DFT results

Task: estimate the r2SCAN result for cubic ScPtAgZn (110) (space group F-43m, no. 216) (4.5 Å thick).
Answer: N(E) within ~0.2 eV of E_F 0.602 states/eV per atom

Q: What does r2SCAN give for orthorhombic Au6Cu5 (001) (space group Immm, no. 71) (11.8 Å thick)?
A: The N(E) within ~0.2 eV of E_F is 0.281 states/eV per atom.

Task: estimate the PBEsol result for tetragonal ZrTa2C3 (space group I4/mmm, no. 139).
Answer: N(E) within ~0.2 eV of E_F 0.298 states/eV per atom

Task: estimate the vdW-DF2 result for orthorhombic Ag7Zn2Ga2 (010) (space group Imm2, no. 44) (11.7 Å thick).
Answer: N(E) within ~0.2 eV of E_F 0.296 states/eV per atom

Q: What does PBEsol give for fluorite-type PtSn2 (311) (space group Fm-3m, no. 225) (7.8 Å thick)?
A: The N(E) within ~0.2 eV of E_F is 0.411 states/eV per atom.

Task: estimate the HSE06 result for cubic MnFe2Ge (110) (space group F-43m, no. 216) (4.0 Å thick).
Answer: N(E) within ~0.2 eV of E_F 0.265 states/eV per atom, degree of spin polarisation around E_F -1.56 % and maximum atom-resolved spin moment 3.896 μ_B

Q: What does r2SCAN give for rhombohedral AgZn2Ga (11-20) (space group R3m, no. 160) (5.8 Å thick)?
A: The N(E) within ~0.2 eV of E_F is 0.255 states/eV per atom.

Task: estimate the PBEsol result for the (10-11) surface of Nb7Fe6 (space group R-3m) (8.4 Å film).
Answer: N(E) within ~0.2 eV of E_F 1.398 states/eV per atom, degree of spin polarisation around E_F -16.40 % and maximum atom-resolved spin moment 1.728 μ_B